dangling bond on a Si atom bonded to three N, with Br added, near the interface of SiO<sub>2</sub> on Si<sub>3</sub>N<sub>4</sub>, depth in a-Si<sub>3</sub>N<sub>4</sub> = 6.8 Å, relative to interface 1 by HISS (remark: one site in one model; a nearby site is lower; a lower state of another sort isn't counted; the site was built around H, so may be tight; a lower structure may be missing; not checked against measurements) => dissociation energy for release of a free Br atom, defect charge q = 0 in both initial and final states 2.69 eV